| Crystal | Space group | Case | Functional | Remark | Result |
|---|---|---|---|---|---|
| Ti5Ru6Zn | C2/m | - | HSE | - | density of states within about 0.4 eV of the Fermi level 0.367 states/eV per atom |
| tetragonal AuZrGe$_2$ (101) surface | P4/nmm, no. 129 | 14.4 Å film | SOGGA | doubtful: it includes the strain energy of another functional's geometry | surface energy 1.58 J/m² |
| Nb2WSiGe | Pmc21 | - | MACE-MPA-0 (machine-learned potential) | - | bulk modulus 212 GPa |
| MgPt3O6 | Cmmm | Be substituting for Mg, 1 in 4 | PET-OMat-S (machine-learned potential) | - | substitution energy 2.07 eV |
| tetragonal ZnRh$_2$Nb | I4/mmm, no. 139 | neutral Nb$_{\mathrm{Zn}}$, 32-atom cell | r²SCAN | - | mean outward shift of the defect site's first shell of neighbours 0.021 Å; largest shift of a host atom 0.051 Å |
| rhombohedral GdCsSe$_2$ | R$\bar{3}$m, no. 166 | - | PET-OMat-S (machine-learned potential) | - | volume 33.9 Å³ per atom |
| monoclinic AuAgK$_2$S$_2$ | C2/m, no. 12 | - | HSE03 | - | calculated band gap 2.82 eV |
| MgCrIn5 | P4/mmm | - | MS0 | - | density of states within about 0.4 eV of the Fermi level 0.423 states/eV per atom; largest spin moment on one atom 3.601 μB |
| tetragonal Ir$_8$PdTi$_{23}$ | I$\bar{4}$m2, no. 119 | - | HSE | - | density of states within about 0.4 eV of the Fermi level 0.821 states/eV per atom |
| V3P | Pm-3n | neutral O interstitial, 32-atom cell | LDA | doubtful: the average over energy may be far from the value at the Fermi level itself, and can even change the other way | density of states within about 0.4 eV of the Fermi level 0.651 states/eV per atom |
| rhombohedral CoW (11$\bar{2}$0) surface | R$\bar{3}$m, no. 166 | 4.0 Å film | optB88-vdW | - | density of states within about 0.2 eV of the Fermi level 1.309 states/eV per atom; spin polarisation near the Fermi level -26.08 %; largest spin moment on one atom 1.116 μB |
| V5Pd | C2/m | - | r2SCAN+SOC | - | density of states within about 0.2 eV of the Fermi level 0.848 states/eV per atom |
| tetragonal Al$_2$Co$_3$Ti | P4/mmm, no. 123 | - | PBEsol+DMFT | - | calculated band gap 0.00 eV |
| Fr2NaAlCl6 | Fm-3m | Pb substituting for Na, 1 in 4 | r2SCAN+rVV10 | - | substitution energy 4.31 eV |
| RbHS | R3m | (11-20) surface, 10.3 Å film | MVS | - | calculated band gap 4.09 eV |
| orthorhombic ordered InAs$_{0.5}$Sb$_{0.5}$ | Pmc2$_1$, no. 26 | - | GGA-PBEsol | - | energy of formation -0.11 eV per atom |